DFT results

Lu₄B₃C₄ [P2/m] by r2SCAN => electronic density of states near the Fermi level (within about 0.4 eV) 0.195 states/eV per atom
Ba₂MgAu₃Zn₄ [P-4m2], Mn dopant on a Mg site, 1 out of 4 by PBEsol => electronic density of states near the Fermi level (within about 0.4 eV) 0.537 states/eV per atom, DOS spin polarization near EF -7.28 %, total magnetization of the cell 3.647 Bohr magnetons, highest spin moment of any atom 3.849 Bohr magnetons
MgSc₄C₂S [P-6m2], neutral S on the C site, 32 atoms per supercell by PBEsol => electronic density of states near the Fermi level (within about 0.4 eV) 0.534 states/eV per atom
Si₆CSn₄Ge [P1], Sb dopant on a Sn site (site 2 of 4), 1 out of 12 by OFR2 => electronic density of states near the Fermi level (within about 0.4 eV) 0.169 states/eV per atom
ScMn₄Al₈ [I4/mmm] by LDA => electronic density of states near the Fermi level (within about 0.4 eV) 0.679 states/eV per atom
Ba₇Al₁₀ [R-3m] by SG4 => electronic density of states near the Fermi level (within about 0.4 eV) 0.505 states/eV per atom
VCuGa₂ [P4/mmm] by WC => electronic density of states near the Fermi level (within about 0.4 eV) 0.442 states/eV per atom
Au2Ag7Ga2 [C2/m] by LDA => electronic density of states near the Fermi level (within about 0.4 eV) 0.262 states/eV per atom
Sc4As2SeS [P2/m], neutral Sc vacancy (next to 3 As, 2 S and 1 Se), 32-atom cell by r2SCAN => electronic density of states near the Fermi level (within about 0.4 eV) 0.310 states/eV per atom
SnS [Amm2] by rVV10 => electronic density of states near the Fermi level (within about 0.4 eV) 0.060 states/eV per atom
Pd₂AuIn [P4/mmm] by LDA => electronic density of states near the Fermi level (within about 0.4 eV) 0.228 states/eV per atom
In₄Ga₂N₅As [P1], Pb dopant on a Ga site (4-fold site), 1 out of 4 by r2SCAN => electronic density of states near the Fermi level (within about 0.4 eV) 0.059 states/eV per atom
δ-tungsten mononitride, Bi dopant on a W site, 1 out of 18 by optB88-vdW => electronic density of states near the Fermi level (within about 0.4 eV) 0.400 states/eV per atom
Fe3PtNi8 [P2/m] by r2SCAN => electronic density of states near the Fermi level (within about 0.4 eV) 0.613 states/eV per atom, DOS spin polarization near EF -55.67 %, highest spin moment of any atom 3.271 Bohr magnetons
Sr₂Ag₅Al₃ [C222], Cd dopant on an Ag site (site 4 of 4), 1 out of 15 by HSE03 => electronic density of states near the Fermi level (within about 0.4 eV) 0.305 states/eV per atom
Pd₂AgAuZn [Cmcm] by SG4 => electronic density of states near the Fermi level (within about 0.4 eV) 0.275 states/eV per atom, formation energy referenced to the I4/mmm phases of Pd₂Au₂Zn and Pd₂Ag₂Zn -16.17 meV atom⁻¹